{"compound": "CaMgZn2Al2", "space_group": "P-3m1", "system": "Ga substituting for Zn, 1 in 12", "method": "PET-OMAD-S (machine-learned potential)", "ΔE_sub [eV]": -0.20}
{"compound": "ThRhSb", "space_group": "F-43m", "system": "(110) surface, 9.4 Å film", "method": "HSEsol", "E_vac − E_CBM [eV]": 3.12}
{"compound": "RbAg3Br6", "space_group": "P1", "system": "Br-site Cl (ClBr) (site 2 of 6), x_Cl = 16.7%", "method": "r2SCAN", "lattice constant a [Å]": 7.259, "unit-cell parameter b [Å]": 7.207, "lattice parameter c [Å]": 7.361, "mean distance between the dopant and its 2 nearest neighbours [Å]": 2.592, "relative change in volume per atom [%]": -2.957}
{"compound": "Sr3GeO5", "space_group": "P-43m", "system": "Ge-site Bi (BiGe), site fraction 1/4", "method": "HSE06", "remark": "doubtful", "computed widest band gap in the vicinity of the Fermi level [eV]": 1.493}